r2SCAN predicts that Ag₂AlF₆(011) in P2₁/c (F termination above AgF, F and AgF₂) has a moment within spheres of topmost atoms (Ag) of 0.26 μB.
HSE06 gives Cl on C's site next to interstitial F in 4H-SiC in P63mc a net spin moment (charge +2) of 0 μB, a net spin moment (charge +1) of 1 μB, a net spin moment (charge 0) of 0 μB and a net spin moment (charge -1) of 1 μB.
HSE06 predicts that O(F) in TmMoO₄F in C2/m (remark: further charges may be stable; 4f levels left out) has a transition level above valence band (0/-1) of 3.00 eV and a transition level below conduction band (0/-1) of 2.22 eV.
r2SCAN predicts that the (001) surface of Sr2RhIrO6 in C2/m (ending in half a plane of SrO over O and Rh) has a work function of 2.99 eV.
r2SCAN predicts that neutral V(Y) in yttrium dodecaboride (YB₁₂) in Fm3̄m (yttrium chemical potential at its upper limit) has a defect formation energy of 6.24 eV.
r2SCAN+rVV10 with HSE06 band edges gives V(Au) in silver tetrachloroaurate (AgAuCl₄) in C2/c (remark: further charges may be stable) a unpaired electrons (charge +1) of 0.00, a unpaired electrons (charge 0) of 1 and a unpaired electrons (charge -1) of 2.
r2SCAN with HSE06 band edges predicts that Hᵢ in CaB₂C₂ in I4/mcm has a transition level above valence band (+1/0) of 0.97 eV and a transition level below conduction band (+1/0) of 0.03 eV.
DD-RSH-CAM predicts that interstitial Ba in BaTeS3 in Pnma (remark: further charges may be stable) has a transition level above valence band (+2/0) of 1.80 eV and a transition level below conduction band (+2/0) of 1.33 eV.